tantalum vanadium carbide Ta$_{6}$VC$_{7}$ (space group R-3m, rhombohedral), $\mathrm{W_{Ta}}$ (site 1 of 3), 5.56% W doping by r²SCAN -> unit-cell edge length a 3.132 Å, unit-cell parameter c 53.31 Å, avg. dopant–NN distance (6 neighbors) 2.218 Å, volumetric strain based on volume per atom -0.334 %
chromium phosphide CrP, (100) surface slab, thickness ≈ 9 Å, V substituted for the outermost Cr by GGA-PBEsol -> DOS near E$_{F}$ (about ±0.2 eV) 0.766 states/eV per atom, spin polarization near E$_{F}$ 1.72 %, maximum local spin moment 1.249 μB
intermetallic Ag$_{2}$Au$_{6}$Sn (space group Imm2, orthorhombic) by vdW-DF2 -> DOS near E$_{F}$ (about ±0.4 eV) 0.330 states/eV per atom, alloy formation enthalpy from the I4/mmm parent compounds Au$_{8}$Sn and Ag$_{8}$Sn -26.89 meV atom⁻¹
yttrium zinc oxide YZn$_{2}$O$_{6}$ (space group P-31m, trigonal) by WC -> DOS near E$_{F}$ (about ±0.4 eV) 1.192 states/eV per atom
Cd2Hg3ZnS6 (space group P3m1), As substituting for S (site 5 of 6), 1 in 24 by GGA-PBEsol -> substitution energy 2.01 eV
Mg2SnSiN4 (space group I-4), Al substituting for Si, under -1.5% of biaxial strain in the (001) plane, 1 in 4 by r²SCAN+D3(BJ)-ATM (remark: doubtful: it includes the strain energy of another functional's geometry) -> substitution energy 2.34 eV
intermetallic Pd$_{7}$Au (space group Fm-3m, cubic), $\mathrm{Co_{Pd}}$ (next to 2 Au and 10 Pd), 14.3% Co doping by r²SCAN -> maximum local spin moment 2.402 μB
SrCuO4 (space group P-1) by r²SCAN (remark: doubtful) -> directionally averaged hole effective mass (harmonic mean) 3.502 m_0
SrNi2In2 (space group C2/m), (001) surface, 9.6 Å film by HSE -> workfunction 3.91 eV
nickel gallium silicide Ni$_{2}$GaSi (space group P4/mmm, tetragonal), $\mathrm{Pd_{Ni}}$, 1 in every 16 substituted by GGA-PBEsol -> DOS near E$_{F}$ (about ±0.4 eV) 0.275 states/eV per atom
BeHgGeSe4 (space group I-4), Al substituting for Ge, 1 in 5 by GGA-PBEsol -> substitution energy -0.45 eV
Al$_{6}$AsSb$_{5}$ (space group C2, monoclinic) by mBEEF (remark: doubtful) -> electron effective mass 0.27 m_0
(001)-oriented intermetallic Ca$_{4}$IrCu surface (space group C2/c, monoclinic), 5.3 Å thick layer by optB88-vdW -> workfunction 2.28 eV
intermetallic Sc$_{3}$Cu$_{2}$Zn$_{3}$ (space group P-62m, hexagonal), neutral $\mathrm{He_{i}}$, 24 atoms per supercell, pure elements as reference by HSE (remark: doubtful: it includes the strain energy of another functional's geometry) -> formation enthalpy 1.58 eV
intermetallic Ba$_{2}$Pt$_{5}$Ga$_{4}$ (space group Fmmm, orthorhombic), $\mathrm{Si_{Ga}}$, 1 in every 12 substituted by PET-OMAD-S (machine-learned potential) -> substitution energy -0.24 eV
(100)-oriented Ge$_{2}$Rh$_{5}$Si surface (space group Pbam, orthorhombic), 8.1 Å thick layer by r²SCAN+D3(BJ) -> theoretical bandgap 0.00 eV